Calculated properties

amorphous InGaZnO4 cooled from the melt at 3 K/ps, O atom (bonded to 3 Ga; 3.08 Å from the defect) at an O vacancy holding one H (charge +1; as H on metal; the missing O was bonded to 2 In and 1 Zn; nearest metals Zn at 1.8 Å, In at 2.1 Å, In at 2.1 Å, Ga at 3.3 Å and Zn at 3.5 Å) by HSE06 on r²SCAN geometries (remark: such values missed their lab check; a learned potential made the glass) => NQCC C_Q for ¹⁷O 5.09 MHz